{"formula": "NbW", "sg": "R-3m", "xc": "DFT (r2SCAN)", "volume [A^3/atom]": 17.3}
{"formula": "MoCoSi₄", "sg": "P4/mmm", "xc": "SevenNet-l3i5 (machine-learned potential)", "elastic stiffness c11 [GPa]": 169.3, "elastic stiffness c12 [GPa]": 169.9, "elastic stiffness c13 [GPa]": 165.0, "elastic stiffness c33 [GPa]": 333.1, "elastic stiffness c44 [GPa]": 99.67}
{"formula": "Co3C", "sg": "Pnma", "xc": "DFT (PBEsol)", "net magnetization [Bohr magnetons per atom]": 0.70}
{"formula": "ordered Si₀.₅Sn₀.₅", "sg": "Pm", "xc": "DFT (PBEsol)", "ΔH_f [eV atom⁻¹]": 0.15}